DFT results

FeGa2VO6 in C2/c, #15 was studied in r²SCAN+U, where its maximum integrated spin magnetization within an atomic sphere equals 3.48 μ_B.